Simulation summary

| compound | symmetry | system | method | result |
|---|---|---|---|---|
| Hg2CdTe2S | No. 119 | start: HSE06 | G0W0 from HSE06 with spin-orbit coupling | energy margin of the class assignment at the G0W0 level 0.51 eV; signed inversion gap at the G0W0 level (negative when bands are inverted) 0.51 eV |
| BaHgSn2 | No. 63 | start: HSE06 | G0W0 from HSE06 with spin-orbit coupling | energy margin of the class assignment at the G0W0 level 0.07 eV; signed inversion gap at the G0W0 level (negative when bands are inverted) -2.19 eV |
| CdIn4Sb4S | No. 82 | start: HSE06 | G0W0 from HSE06 with spin-orbit coupling | energy margin of the class assignment at the G0W0 level 0.38 eV; signed inversion gap at the G0W0 level (negative when bands are inverted) 0.38 eV |
| AgIn2SbTe2 | No. 119 | start: HSE06 | G0W0 from HSE06 with spin-orbit coupling | energy margin of the class assignment at the G0W0 level 0.47 eV; signed inversion gap at the G0W0 level (negative when bands are inverted) 0.47 eV |
| Ge2Se | No. 63 | start: HSE06 | G0W0 from HSE06 with spin-orbit coupling | energy margin of the class assignment at the G0W0 level 0.29 eV; signed inversion gap at the G0W0 level (negative when bands are inverted) -0.29 eV |
| Na2AuAs | Cmcm | start: HSE06 | G0W0 from HSE06 with spin-orbit coupling | energy margin of the class assignment at the G0W0 level 1.19 eV; signed inversion gap at the G0W0 level (negative when bands are inverted) 1.19 eV |
| Mg2RuSn | No. 216 | start: HSE06 | G0W0 from HSE06 with spin-orbit coupling | energy margin of the class assignment at the G0W0 level 0.11 eV; signed inversion gap at the G0W0 level (negative when bands are inverted) 0.11 eV |
| zirconium silicon selenide | No. 129 | - | G0W0 from HSE06 with spin-orbit coupling | energy margin of the class assignment at the G0W0 level 2.42 eV |
| pyrite-type magnesium ditelluride | - | start: r²SCAN | G0W0's levels and their symmetry (from r2SCAN, with HSE06's spin-orbit coupling) | energy margin of the class assignment at the G0W0 level 2.07 eV; signed inversion gap at the G0W0 level (negative when bands are inverted) 2.07 eV |
| Mg7Au2Sn | No. 166 | start: HSE06 | G0W0 from HSE06 with spin-orbit coupling | energy margin of the class assignment at the G0W0 level 0.10 eV; signed inversion gap at the G0W0 level (negative when bands are inverted) -0.10 eV |
| platinum monoxide | No. 131 | start: HSE06 | G0W0 from HSE06 with spin-orbit coupling | energy margin of the class assignment at the G0W0 level 1.24 eV; signed inversion gap at the G0W0 level (negative when bands are inverted) 1.24 eV |